Calculated properties

When the reaction Si-N + NH3 → Si-NH2 + H-N of one molecule with one Si-N bond in hydrogenated amorphous silicon carbonitride (SiCN:H) with 39% H (modelled as Si36N22C28H54) (at one 1.77 Å bond picked for a low transition state, with the attacked Si bonded to 3 N and 1 C, and the leaving N to 3 Si at angles of 118° and 122° to the bond) is calculated with PBE0-D3(BJ) on r2SCAN+rVV10 geometries (remark: not checked against measurements; the glass is a bond-switching model), the E(pre-reaction complex) − E(empty glass) − E(free molecule) is -0.39 eV.

When Re_Hf point defect in suspended monolayer 1T-HfS₂ is calculated with rev-vdW-DF2 (remark: a lower bound, as the guest's own compounds aren't counted; not checked against measurements), the E^f[D^0] at the Hf-rich limit, with hcp Re as the Re reservoir is 4.77 eV and the E^f[D^0] at the S-rich limit, with hcp Re as the Re reservoir is 0.06 eV.

We ran PBEsol on Al at the coincidence interface of Mo(110) with Ta-terminated WC-type TaN(0001) (one solute atom per 1.05 nm², matched at 15:14 surface cells, rotated by 0.4°, TaN strained by 1.4% and -0.7%) (remark: not checked against measurements; an idealized interface, with no sites tried inside the TaN) and found that its solute segregation energy to the lowest-energy site from a substitutional site in bulk Mo (negative if bound) is -0.13 eV.

We ran ωB97M-V//ωB97X-D3(BJ) on Ta(NH₂)₂(g) dissociating to Ta(NH₂)(g) and NH₂(g) (remark: not checked against measurements) and found that its BDE(0 K) is 4.38 eV.

We ran r2SCAN on interfacial S at coincident Mo(001)/TiN(001) (area per solute 0.79 nm², supercell with 8:9 surface cells, rotation angle 45°, in-plane strains in TiN of -0.7% and -0.7%) (remark: this method missed its lab check; an idealized interface, with no sites tried inside the TiN) and found that its effect of solute on work of separation, per solute atom, Rice-Wang (positive = cohesion-enhancing, negative = embrittling), Mo-side fracture surface carrying the solute is -2.79 eV and its change in work of separation per area for cleavage that leaves the solute on molybdenum is -0.56 J m⁻².

We ran PBEsol on the band of the C-C stretch of CH bonded to two C and Hf (mixed with the bend of CH bonded to two C and Hf; the 2nd highest in wavenumber of 3 such; 6 modes per cell) at the reacting site after the step N-H* + Hf(MeCp)2Me(OMe) → N-Hf(MeCp)2(OMe)* + CH4 on β-Si₃N₄(0001) with 6.0 NH₂/nm² and 6.0 NH/nm² (supercell cross-section 1.5 nm²) (remark: such values missed their lab check in r2SCAN+rVV10; the product may have lower forms) and found that its intensity-weighted average harmonic wavenumber is 1381 cm^-1.

We ran optB88-vdW//rev-vdW-DF2 on CH₂NCH* → CH₂N* + CH* on Al-terminated θ-CuAl₂(001) (remark: the same calculation in rev-vdW-DF2 missed its lab check) and found that its intrinsic activation energy of the surface step, from the adsorbed reactant is 1.22 eV.

When an In atom (neighbours O at 2.08, 2.09, 2.16 and 2.22 Å; nearest metal Ga at 2.95 Å; 2.04 Å from the defect) with the most spin in its sphere at an O vacancy (charge +1; the missing O was bonded to 3 In; nearest metals In at 2.0 Å, In at 2.1 Å, In at 2.5 Å, Zn at 3.4 Å and Ga at 3.5 Å) in amorphous indium gallium zinc oxide with an atomic ratio of In:Ga:Zn = 2:3:1 is calculated with r2SCAN (remark: not checked against measurements; a learned potential made the glass; this method's Ga and In couplings were 30 to 70% too small in two measured radicals; the isotropic part lacks core polarization; this form is never the stable one in HSE06), the ¹¹⁵In hyperfine tensor average (Axx + Ayy + Azz)/3 is 2561 MHz, the smallest-magnitude eigenvalue of the In-115 hyperfine matrix is 2498 MHz, the middle eigenvalue of the In-115 hyperfine matrix (ordered by magnitude) is 2499 MHz and the ¹¹⁵In hyperfine coupling tensor principal component (largest in magnitude) is 2685 MHz.

When Cl₂ precursor or reactant on an unpassivated β-Ga₂O₃(010) surface (coverage 0.73 per nm², reacted: split into Cl (on O) and Cl (on Ga), 1 Cl-Cl bond opened) is calculated with RPBE-D3//r2SCAN+rVV10 (remark: not checked against measurements; the surface is metastable, as it has a lower form; other products may be lower), the reactive adsorption energy relative to the gas-phase molecule (negative = exothermic) is -1.42 eV.

When surface-bound CH₃CHCHC on silicon-terminated tetragonal WSi₂(112) is calculated with optB88-vdW//rev-vdW-DF2 (remark: the same calculation in rev-vdW-DF2 missed its lab check), the formation energy relative to CH₄(g) and H₂(g) is 3.05 eV.

When Si(111) bearing one H per top Si atom, following adsorption of 10.4 H per nm² (1.15 nm^2 surface supercell) is calculated with r2SCAN+rVV10 (remark: a rebuilt layer, which a real surface needn't reach), the mean Bader charge before the modification, lifted surface Si bonded to 1 H of the added atoms is 0.33 e, the mean Bader charge after the modification, lifted surface Si bonded to 1 H of the added atoms is 1.01 e, the Si–Si distance prior to modification, averaged over the intact back bonds of a lifted surface Si that ends up bound to 1 added H is 2.346 Å and the average length of the intact Si–Si back bonds after surface modification, for a lifted surface Si bonded to 1 added H is 2.337 Å.

We ran a collision-limit estimate on ωB97M-V//PBE0-D3(BJ) on the gas-phase reaction In(allyl) → In + allyl (remark: not checked against measurements; spin-orbit coupling is treated only roughly) and found that its log10 of an upper bound on the high-pressure rate constant in s⁻¹ at 200 °C is -4.1, its log10 of an upper bound on the high-pressure rate constant in s⁻¹ at 300 °C is -0.6 and its log10 of an upper bound on the high-pressure rate constant in s⁻¹ at 400 °C is 1.8.

We ran RPBE ΔSCF on r2SCAN+rVV10 geometries on an N atom (bonded to 3 F, and to Ru of the surface) of intact adsorbed NF3 on bare, unpassivated (110) RuAl (at a coverage of 1.00/nm²) (remark: not checked against measurements; at best metastable, as a reacted form is lower) and found that its EB(N 1s) + Φ(adsorbate-free surface) − EB(N 1s of N bonded to 3 F in gas-phase NF₃) is -5.48 eV.

When the gas-phase dissociative ionization e⁻ + MoO2Cl(OEt) → MoO2(OEt) + Cl⁺ + 2 e⁻ is calculated with B2GP-PLYP-D3(BJ)//ωB97X-D3(BJ) (remark: not checked against measurements), the thermochemical threshold Eth(0 K) is 17.33 eV.

We ran rev-vdW-DF2 on pyrrole adsorbed on bare θ-TaN(0001), ending in Ta (adsorbed as the whole molecule, 1.12 per square nanometre) (remark: the same calculation in r2SCAN+rVV10 missed its lab check; the surface is metastable, as it has a lower form) and found that its adsorption energy (negative if bound) is -3.19 eV.

When Te-site C (C_Te) in rhombohedral GeTe is calculated with r2SCAN+rVV10 with HSE06 band edges + a hydrogenic model with r2SCAN's band mass (remark: spin-orbit coupling matters here, and is left out; this method missed its lab check), the transition level ε(0/-) measured from the VBM is 0.00 eV, the transition level ε(0/-) measured down from the CBM is 0.72 eV, the transition level ε(-/2-) measured from the VBM is 0.00 eV and the transition level ε(-/2-) measured down from the CBM is 0.72 eV.

We ran ωB97M-V/SMD//B3LYP-D4 on the third intermediate in the aqueous cleavage of the Si-N bond of SiF3-N(SiH3)2 (a cluster model of silicon nitride) by HCl (3 further explicit waters, etchant at 1 mol/L, its parts already together, associative path; at this point: adduct) and found that its Si(central)–N(leaving) Wiberg index is 0.42, its q_IAO(central Si) is 2.01 e, its IAO atomic charge on the departing N atom is -1.10 e and its Wiberg bond order of the new Si–O bond is 0.72.

We ran r2SCAN+rVV10 on wurtzite-structure AlN with 18.8% cation-site occupancy by germanium and 6.25% charge-compensating metal-site vacancies (cell and ions relaxed to zero stress, single Al₃₆Ge₉N₄₈ SQS cell) and found that its volume/cation is 20.99 Å³, its c/a ratio is 1.606 and its mean u parameter is 0.3829.

When the ligand-dissociation step Mo(cyclo[CCHCHCHCH])(CO)₂(NO)* ⟶ Mo(CO)₂(NO)* + cyclo[CCHCHCHCH]* at the Mo(111) surface is calculated with harmonic transition-state theory on rev-vdW-DF2 (remark: this method missed its lab check on barriers; the barrier may be far too high, as the path may not begin at the reactant's lowest pose; no saddle was found on the path), the log10(kf/s⁻¹) at 200 °C is 9.9, the log10(kf/s⁻¹) at 300 °C is 10.9, the log10(kf/s⁻¹) at 400 °C is 11.5 and the log10 of the reverse rate coefficient in s⁻¹ per surface site at 300 °C, for unit coverages of the reacting species is 3.8.

We ran DD-PBE0 on F at an interstitial site in a-InGaZnO₄ (site-averaged, Fermi level at the conduction band minimum (n-type limit), ½F₂ reference) (remark: a learned potential made the glass; not checked against measurements) and found that its formation energy in charge state -1 is -3.58 eV.

When an O atom (bonded to 1 Ga and 2 Zn at 1.81 to 1.93 Å) in amorphous indium gallium zinc oxide with an atomic ratio of In:Ga:Zn = 5:1:6 (no defects, quench #1) is calculated with r2SCAN (remark: such values missed their lab check; a learned potential made the glass; the sign means little, as η is near 1), the nuclear quadrupole coupling constant C_Q of ¹⁷O is 4.87 MHz and the asymmetry parameter η of the electric field gradient tensor is 1.

We ran r2SCAN-D4//ωB97X-D3(BJ) on the gas-phase electron-impact dissociative ionization Ti(SiCl₃)Cl₃ + e⁻ → SiCl₃⁺ + TiCl₃ + 2e⁻ (remark: not checked against measurements) and found that its thermochemical threshold Eth(0 K) is 9.77 eV.

When an isolated neutral Li–Ti atom pair (lowest state found, referenced to the free atoms) is calculated with scalar-relativistic Hartree-Fock (remark: not checked against measurements), the potential energy of interaction with the atoms 0.3 Å apart is 693.4 eV, the potential energy of interaction with the atoms 0.35 Å apart is 478.8 eV, the potential energy of interaction with the atoms 0.4 Å apart is 341.3 eV, the potential energy of interaction with the atoms 0.45 Å apart is 251.1 eV, the potential energy of interaction with the atoms 0.5 Å apart is 190.3 eV and the potential energy of interaction with the atoms 0.6 Å apart is 117.4 eV.

We ran PBEsol on r2SCAN+rVV10 geometries on La in place of Hf at the 180° domain wall on (010) in polar orthorhombic (Pca21) HfO2 (with the tetragonal pattern kept and the polar layers in register, charge -1, defect at (0, 0, 0) of the non-polar parent's cell, one defect per 53 Å² of wall, wall moving with oxygen staying in its cation tetrahedron) (remark: not checked against measurements) and found that its Eb of the pristine domain wall (same wall area) is 0.234 eV.

We ran harmonic transition-state theory on r2SCAN+rVV10//rev-vdW-DF2 on the loss of one H atom from adsorbed CH₂C(O)O to the Rh(211) surface, leaving CHC(O)O* and H* (remark: the same calculation in rev-vdW-DF2 missed its lab check on barriers; the slab's lower magnetic state isn't used) and found that its log10(kf/s⁻¹) at 200 °C is 6.9, its log10(kf/s⁻¹) at 300 °C is 8.0, its log10(kf/s⁻¹) at 400 °C is 8.8 and its log10 of the reverse rate coefficient in s⁻¹ per surface site at 300 °C, for unit coverages of the reacting species is 6.3.

We ran ωB97M-V/C-PCM//B3LYP-D4 on aqueous-phase rupture of the Ti–N linkage in Ti(OH)₃-NHTi(OH)₃, a molecular model of surface-oxidised titanium nitride, by water alone (hydrolysis in pure water, 3 additional explicit water molecules) (remark: this method missed its lab check; the change with temperature is unreliable; the metal has fewer neighbors than in many solids, so may react far more easily than its film; the metal may hold too few waters; ωB97M-V's barriers on metals are below measured ones; forms with a further bridge, which can be much lower, were left out) and found that its log10 of the pseudo-first-order Eyring rate constant per bond in s⁻¹ at 80 °C in pure water is 10.8 and its log10 of the pseudo-first-order Eyring rate constant per bond in s⁻¹ at 160 °C in pure water is 11.5.

We ran ωB97M-V without VV10//ωB97X-D3(BJ) on gaseous ZrCl4(NHMe2) (name: tetrachloro(dimethylamine)zirconium) and found that its dipole moment is 5.87 D.

When an O atom (bonded to 2 Zr at 2.01 to 2.20 Å and 1 Hf at 2.11 Å; 3.0 Å from the defect's centre; 1.8 Å into the orthorhombic Hf0.5Zr0.5O2 from the interface) at an O vacancy (charge -1; spin moment 1 μB; 0.3 Å into the orthorhombic Hf0.5Zr0.5O2 from the interface) in a stack of o-phase Hf₀.₅Zr₀.₅O₂(100) on an amorphous SiO₂ layer is calculated with HSE06 ΔSCF (remark: atoms' shifts narrowly missed their lab check; one small model of the interface; the alloy is an ordered stand-in; the mean of any spin-split line), the core-level O 1s binding-energy shift (relative to the mean line inside the orthorhombic Hf0.5Zr0.5O2 without the defect) is -0.32 eV.

We ran LAK on r2SCAN geometries on ZnO (P63mc) with Si on 1.39% of the Zn sites (5.9×10²⁰ cm⁻³) (periodic array of neutral dopants, at the undoped r2SCAN lattice, no spin-orbit coupling) (remark: not checked against measurements) and found that its impurity scattering potential for electrons (rms matrix element times cell volume) at q = 0.40 Å⁻¹ and 0.54 eV from the conduction band edge is 110 eV Å³.

When O-site P (P_O) in B1 MgO (q = -1) is calculated with r2SCAN, the ⟨q_Bader⟩ over 6 Mg atoms at 2.3 Å from the defect centre is 1.64 e and the ⟨q_Bader⟩ over 9 O atoms at 3.1 Å from the defect centre is -1.67 e.

When gaseous HfBr2⁻ (doublet, anion of: hafnium dibromide) is calculated with ωB97X-D3(BJ), the centre-to-ligand Hf–Br distance is 2.551 Å and the Br-Hf-Br bond angle is 180 °.

When Al-site Ta (Ta_Al) in Al₃Sc (space group #221) is calculated with PBEsol + defect scattering theory (remark: not checked against measurements), the dρ_0/dc (c → 0) is 25.9 μΩ cm per at.%.